## (HfO2)0.913(SiO2)0.062(Ta2O5)0.026 glass
r2SCAN with HSE06's shift results
remark: a learned potential made the glass
calculated optical gap E_opt from Tauc extrapolation: 5.223 eV
refractive index at 633 nm: 2.070

## amorphous Ta51Nb49 oxide
r2SCAN with HSE06's shift results
remark: a learned potential made the glass
calculated optical gap E_opt from Tauc extrapolation: 4.303 eV
refractive index at 633 nm: 2.141

## amorphous Ge20Te49Se31
r2SCAN with HSE06's shift results
remark: a learned potential made the glass; this method failed a lab check: Tauc gap, between like materials
calculated optical gap E_opt from Tauc extrapolation: 0.752 eV

## Ge9As19Te54Se18 glass
r2SCAN with HSE06's shift results
remark: a learned potential made the glass; this method failed a lab check: Tauc gap, between like materials
calculated optical gap E_opt from Tauc extrapolation: 0.796 eV

## amorphous As33Se43S24
r2SCAN with HSE06's shift results
remark: a learned potential made the glass; this method failed a lab check: Tauc gap, between like materials
calculated optical gap E_opt from Tauc extrapolation: 1.771 eV

## (HfO2)0.63(SiO2)0.37 glass
r2SCAN with HSE06's shift results
remark: a learned potential made the glass
calculated optical gap E_opt from Tauc extrapolation: 5.725 eV
refractive index at 633 nm: 1.859

## Sc₀.₄Hf₀.₃₁Al₀.₂₉O₁.₆₆ glass
r2SCAN with HSE06's shift results
remark: a learned potential made the glass
calculated optical gap E_opt from Tauc extrapolation: 5.572 eV
refractive index at 633 nm: 1.996

## Si0.75B0.25O0.75N0.75 glass
r2SCAN with HSE06's shift results
remark: a learned potential made the glass
calculated optical gap E_opt from Tauc extrapolation: 5.099 eV
refractive index at 633 nm: 1.742

## (SnO2)0.53(ZnO)0.31(WO3)0.16 glass
r2SCAN with HSE06's shift results
remark: a learned potential made the glass
calculated optical gap E_opt from Tauc extrapolation: 3.253 eV
refractive index at 633 nm: 2.047

## (La2O3)0.351(HfO2)0.649 glass
r2SCAN with HSE06's shift results
remark: a learned potential made the glass
calculated optical gap E_opt from Tauc extrapolation: 5.391 eV
refractive index at 633 nm: 2.053

## Si0.39Al0.37B0.24O0.678N0.678 glass
r2SCAN with HSE06's shift results
remark: a learned potential made the glass
calculated optical gap E_opt from Tauc extrapolation: 5.080 eV
refractive index at 633 nm: 1.804

## Ge31As8Sb23Te38 glass
r2SCAN with HSE06's shift results
remark: a learned potential made the glass; this method failed a lab check: Tauc gap, between like materials
calculated optical gap E_opt from Tauc extrapolation: 0.341 eV